Calculated properties

fcc lanthanum, (311)-oriented surface by r2SCAN -> E<sub>surf</sub> 0.80 J m⁻²
Bi4Se3 (R-3m) by r²SCAN+D4 -> compression modulus 32 GPa
matlockite-type barium fluorobromide (P4/nmm, no. 129) by r²SCAN+rVV10 -> ρ 5.25 g/cm3, energy relative to the most stable decomposition products -70 meV/atom, cohesive energy 5.01 eV atom⁻¹; vs expt.: density 4.96 g/cm³ (tetragonal)
Ti3V2Ge3 (P63/mcm) by r²SCAN+rVV10 -> cell volume per atom 15.0 Å³/atom
lanthanum yttrium oxide (LaY<sub>3</sub>O<sub>6</sub>) (Ia-3, no. 206) by HSE06 (on a learned potential's structures, which DFT didn't relax again where its forces were small, with any size correction from that potential's own relaxations, and in HSE06's lattice) (remark: here with no correction for the supercell's size) -> V_O diffusion barrier E<sub>mig</sub> for transport in all three directions at the HSE06 level 0.71 eV
HgSnBi<sub>2</sub> intermetallic (Pmmn, no. 59) by PBEsol -> enthalpy of formation 0.04 eV atom⁻¹
LiSnCl3 (R3c) by r²SCAN+rVV10 -> enthalpy of formation -1.56 eV atom⁻¹
barium molybdenum oxide (Ba<sub>3</sub>Mo<sub>2</sub>O<sub>7</sub>) (I4/mmm, no. 139) by r2SCAN -> max. atomic moment 0.85 μ_B, net magnetization 0.00 T
Hf<sub>2</sub>NiAl<sub>3</sub> intermetallic (R-3m, no. 166) by r2SCAN -> shear modulus 104 GPa, elastic modulus 251 GPa
strontium gold germanide (SrAu<sub>2</sub>Ge<sub>2</sub>) (I4/mmm, no. 139) by r2SCAN -> compression modulus 79 GPa
ordered Sc<sub>0.25</sub>Al<sub>0.75</sub>N (Cm, no. 8), zinc at an interstitial site by the study of a defect (r²SCAN, against HSE06's band edges) -> defect formation enthalpy at mid-gap E<sub>F</sub> under the growth conditions most favourable to the defect 3.67 eV, midgap interstitial formation energy E<sub>form</sub> relative to the elemental phase 3.67 eV
Rb<sub>2</sub>Pt(IO<sub>3</sub>)<sub>6</sub> (R-3, no. 148) by r2SCAN -> cell volume per atom 16.1 Å³/atom
α-dibismuth trimolybdenum dodecaoxide, bismuth-site silver by the study of a defect (r²SCAN, against HSE06's band edges) -> defect formation enthalpy at mid-gap E<sub>F</sub> under the growth conditions most favourable to the defect 1.50 eV
hafnium copper germanide (HfCuGe) (I4/mmm, no. 139), (112)-oriented surface by r2SCAN -> work function 4.56 eV
BaSrInNbO<sub>6</sub> (F-43m, no. 216) by HSE06 with spin-orbit coupling where it matters, over all directions -> CBM effective mass 2.69 m_0
Ta4GaB (P4/mcc), (110) surface by the study of adsorption in HSE06 (starting from r²SCAN's structures) -> HSE06 ΔE<sub>ads</sub>(H) -1.091 eV